First-principles data

Calculations on the O atom (of those within 4 Å) whose 1s level changes most at an O vacancy holding one H (charge -1; with two electrons trapped on metals) in amorphous indium-gallium oxide (2:1 In:Ga) with LAK ΔSCF on r2SCAN geometries (remark: not checked against measurements; a learned potential made the glass; most sites may ionize in a larger cell; some sites aren't minima in HSE06; some sites include a lasting rearrangement of the glass; most sites are probably less stable than at charge +1) yield a scatter (1σ) of the core-level O 1s binding-energy shift (over 23 sites) of 0.43 eV.
With r2SCAN ΔSCF, we obtain for the O atom (of those within 4 Å) whose 1s level changes most at an O vacancy (charge +2) in amorphous gallium-zinc oxide (1:5 Ga:Zn) (remark: not checked against measurements; a learned potential made the glass; some sites include a lasting rearrangement of the glass) a scatter (1σ) of the core-level O 1s binding-energy shift (over 29 sites) of 0.46 eV.
Calculations on a hydroxyl's O at interstitial H (charge +1) in amorphous InGaZnO_x (In/Ga/Zn molar ratio 1/2/1) with LAK ΔSCF on r2SCAN geometries (remark: a learned potential made the glass; some sites include a lasting rearrangement of the glass) yield a scatter (1σ) of the core-level O 1s binding-energy shift (over 32 sites) of 0.43 eV.
With r2SCAN ΔSCF, we obtain for the O atom (of those within 4 Å) whose 1s level changes most at interstitial H (charge -1) in amorphous InGaZnO_x (In/Ga/Zn molar ratio 1/1/2) (remark: not checked against measurements; a learned potential made the glass; some sites include a lasting rearrangement of the glass; most sites probably have a lower form) a scatter (1σ) of the core-level O 1s binding-energy shift (over 33 sites) of 0.38 eV.
With r2SCAN ΔSCF, we obtain for the O atom (of those within 4 Å) whose 1s level changes most at an O vacancy holding one H (charge -1; with two electrons trapped on metals) in a-In2O3 (remark: not checked against measurements; a learned potential made the glass; most sites may ionize in a larger cell; some sites aren't minima in HSE06; some sites include a lasting rearrangement of the glass; most sites are probably less stable than at charge +1) a scatter (1σ) of the core-level O 1s binding-energy shift (over 9 sites) of 0.43 eV.
With r2SCAN ΔSCF, we obtain for a hydroxyl's O at interstitial H (charge -1; with two electrons trapped on metals) in amorphous gallium-zinc oxide (5:1 Ga:Zn) (remark: a learned potential made the glass; some sites may ionize in a larger cell; some sites aren't minima in HSE06; most sites include a lasting rearrangement of the glass) a scatter (1σ) of the core-level O 1s binding-energy shift (over 36 sites) of 0.47 eV.